Simulation summary

compound & symmetry & theory & calculated smallest direct gap [eV] \\
\hline
InGa3PSb3 & P3m1, #156 & HSE12+SOC & 0.266 \\
InNbO4 & P2/c, #13 & GW (G0W0@r2SCAN) & 4.958 \\